First-principles data

At the HSE06 level, Zn2CdRb2GeTe6 (P212121) shows a calculated lowest direct bandgap of 0.62 eV.
According to r2SCAN+U, V2W2O11 (P-1) has a ΔEf of -2.22 eV/atom.
According to r2SCAN, the (001) surface plane of ordered AgIn0.5Ga0.5Te1.5Se0.5 (P1) has a surface formation energy of 0.29 J m⁻².
According to r2SCAN+U, Mn2NiZnO6 (R3) has a largest site-resolved magnetic moment of 2.62 μ_B, a saturation magnetisation μ_0M_s of 0.48 T and a magnetic energy difference ΔE = E_other − EFM (lowest-energy other order) of -36 meV per magnetic atom.
At the G₀W₀@r2SCAN, with spin-orbit coupling where it matters, averaged at 300 K, over all directions level, ordered Sb2Te0.5S2.5 (Pmn21) (start: r²SCAN, carriers: electrons) shows an average electron effective mass me* from G0W0 of 0.61 m_e.
At the r2SCAN level, V2SiSe4 (Pnma) (temperature: 300) shows a four-phonon contribution to the total scattering rate of heat-carrying phonons at 300 K (BTE, r2SCAN) of 4.0 % and a thermal-conductivity-weighted median phonon mean free path at 300 K from r2SCAN BTE calculations of 74.6 nm.
At the r2SCAN level, Au4AgI5 (C2) shows a density ρ of 7.07 g/cc, a formation energy ΔEcp relative to the most competing phases of 42 meV/atom and an atomisation energy per atom of 2.38 eV/atom.
At the Boltzmann equation in r2SCAN level, PbCs2Ge (I-42d) shows a relative coherence contribution to the lattice thermal conductivity at 300 K (BTE, r2SCAN) of 52.00 %, a ratio of largest to smallest principal lattice thermal conductivity at 300 K from the phonon Boltzmann equation at the r²SCAN level of 1.10, a 300 K lattice thermal conductivity (LTC) in the lowest-κ direction from r2SCAN Boltzmann transport calculations of 0.18 W/m·K, a mean fractional phonon linewidth at T = 300 K from r²SCAN Boltzmann transport calculations of 6.80 % and an average lattice thermal conductivity at 300 K (r2SCAN) of 0.19 W/m·K.
At the r2SCAN+rVV10 level, Si4BC4P (R3m) shows a modulus of rigidity of 191 GPa and an elastic modulus (E) of 441 GPa.
At the perturbation theory (r2SCAN+U) level, NaCu2VO4 (I-42m) (temperature: 600, bands: hse06, carriers: holes, doping: 19) shows a high-frequency dielectric constant used as input to AMSET of 5.3.
According to r2SCAN, WV5Si2 (Pmn21) has a density ρ of 7.83 g/cc, a formation energy ΔEcp relative to the most competing phases of 0 meV/atom, an atomisation energy per atom of 5.56 eV/atom and a Fermi-level density of states of 1.26 per eV per atom.
According to strained cells' levels (r2SCAN, without spin-orbit coupling), CdSb2I2 (R-3m) (temperature: 900, bands: hse06, carriers: electrons, doping: 19) has an electron deformation potential of 1.6 eV.
At the r2SCAN level, WInCsO4BrCl (Cmce) shows a r2SCAN-BTE phonon thermal conductivity at 300 K, maximised over all directions of 0.88 W/m·K.
At the r2SCAN+U level, SrMnC2O6 (P-1) shows an average volume per atom of 12.0 Å^3/atom.
At the Boltzmann equation in PET-OMat, on a structure that the potential relaxed and DFT didn't level, VTiO4 (C2/m) (temperature: 300) shows an average lattice thermal conductivity at 300 K from the Boltzmann transport equation with a machine-learned potential of 3.99 W/m·K, a lattice thermal conductivity along the most conductive direction at 300 K from the Boltzmann transport equation with a machine-learned potential of 6.56 W/m·K, a min. principal κL (300 K, BTE, MLIP) of 2.52 W/m·K, a κL anisotropy (max/min) at 300 K from the phonon BTE with an ML potential of 2.61, an average lattice thermal conductivity without isotope scattering at 300 K from the Boltzmann transport equation with a machine-learned interatomic potential of 4.00 W/m·K and a phonon ⟨Γ/ω⟩ at 300 K (MLIP, BTE) of 5.38 %.
According to AMSET without the carriers' screening of phonons (r2SCAN's bands fitted to HSE06's, with spin-orbit coupling), AuCdCuSiTe4 (I-4) (temperature: 300, bands: hse06, carriers: electrons, doping: 19) has an AMSET-predicted Seebeck coefficient α at 300 K for 10¹⁹ cm⁻³ electron doping of -144 μV/K, a maximum n-type power factor at 300 K (AMSET) of 13.2 μW/(cm K²), an n-type PF_max at 300 K (AMSET, best axis) of 14.6 μW/(cm K²), an AMSET n-type PF_best/PF_worst at 300 K and the optimal doping for the best axis of 1.4 and a maximum n-type thermoelectric figure of merit at 300 K for an assumed κL of 0.26.
At the HSE06 level, TaTiGdCaO7 (Imma) shows a calculated lowest direct bandgap of 4.57 eV.
According to r2SCAN, FeRu5B12 (Pmm2) has a ΔEf of -0.27 eV/atom.
According to r2SCAN+rVV10, the (101) surface plane of CuS2 (Pnnm) has a work function of 5.31 eV.
At the r2SCAN level, the (11-21) surface plane of NH4Ga4F12 (P3m1) (remark: perhaps lowered by a distortion) shows a surface formation energy of 0.25 J m⁻².
According to phonons alone in PBEsol, at 300 K, BeMgBN (P-3m1) has an electron mean free path at 300 K of 8.1 nm.
According to PBE0, RbScTi2O6 (R-3) (remark: without LO-TO splitting) has a highest optical phonon frequency at Γ of 707 1/cm.
According to AMSET (on r2SCAN's bands), ordered Hg0.5Zn0.5Se (Pna21) (wavelength: 670, thickness: 2500, diameter: 30, bias: 5, gap: HSE06, bands: semilocal) has an electron mobility in the photodiode of 978.2 cm²/Vs and a μp in the photodiode of 16.8 cm²/Vs.
At the the bands' velocities (r2SCAN, with PBEsol's spin-orbit correction) level, Hf2NbHgB4 (P-6m2) (spin-orbit: if heavy) shows an unscreened plasma frequency (r2SCAN, spin-orbit corrected where applicable) of 4.31 eV.